{"formula": "Nb5V2", "sg": "C2/m", "case": "(100) surface, 9.3 Å film", "xc": "DFT-PBEsol", "near-Fermi-level density of states (DOS, window half-width ≈ 0.2 eV) [states/eV per atom]": 1.200}
{"formula": "NiCoGeSi", "sg": "P2_1, no. 4", "case": "(001) facet, 9.0 Å slab", "xc": "DFT-PBEsol", "near-Fermi-level density of states (DOS, window half-width ≈ 0.2 eV) [states/eV per atom]": 0.651}
{"formula": "GaInTe2", "sg": "R-3m, no. 166", "case": "(11-20) facet, 8.4 Å slab", "xc": "DFT-PBEsol", "near-Fermi-level density of states (DOS, window half-width ≈ 0.2 eV) [states/eV per atom]": 0.387}
{"formula": "TiB", "sg": "Pnma", "case": "(001) surface, 4.5 Å film", "xc": "DFT (LDA)", "near-Fermi-level density of states (DOS, window half-width ≈ 0.2 eV) [states/eV per atom]": 1.020}
{"formula": "tungsten phosphide (WP)", "sg": "P-6m2, no. 187", "xc": "PW91", "near-Fermi-level density of states (DOS, window half-width ≈ 0.2 eV) [states/eV per atom]": 0.376, "average band velocity magnitude at E_F [10⁵ m/s]": 6.889}
{"formula": "niobium (Nb)", "sg": "Im-3m, no. 229", "case": "(111) facet, 6.6 Å slab", "xc": "DFT-r2SCAN", "near-Fermi-level density of states (DOS, window half-width ≈ 0.2 eV) [states/eV per atom]": 0.933}
{"formula": "HfSnSe4", "sg": "I41/a", "case": "(001) surface, 3.4 Å film", "xc": "DFT-PBE", "remark": "doubtful", "near-Fermi-level density of states (DOS, window half-width ≈ 0.2 eV) [states/eV per atom]": 0.787}
{"formula": "Re2N", "sg": "P6_3/mmc, no. 194", "case": "(10-10) facet, 4.9 Å slab", "xc": "DFT-PBE", "near-Fermi-level density of states (DOS, window half-width ≈ 0.2 eV) [states/eV per atom]": 0.542}
{"formula": "TaHfSi", "sg": "Fmmm, no. 69", "xc": "WC", "near-Fermi-level density of states (DOS, window half-width ≈ 0.2 eV) [states/eV per atom]": 0.564}
{"formula": "NbMo", "sg": "Cmmm", "xc": "DFT-PBE", "near-Fermi-level density of states (DOS, window half-width ≈ 0.2 eV) [states/eV per atom]": 0.632, "average band velocity magnitude at E_F [10⁵ m/s]": 7.447}
{"formula": "NiPdGeSi", "sg": "P2_1, no. 4", "case": "(001) facet, 11.1 Å slab", "xc": "DFT-r2SCAN", "near-Fermi-level density of states (DOS, window half-width ≈ 0.2 eV) [states/eV per atom]": 0.444}
{"formula": "PdCo", "case": "(001) surface slab, parent-cubic {311} orientation, thickness of about 9 Å, with replacement of the outermost palladium by platinum", "xc": "DFT (LDA)", "near-Fermi-level density of states (DOS, window half-width ≈ 0.2 eV) [states/eV per atom]": 1.285, "near-E_F spin polarization [%]": -72.01, "largest on-site spin moment [μB]": 1.874}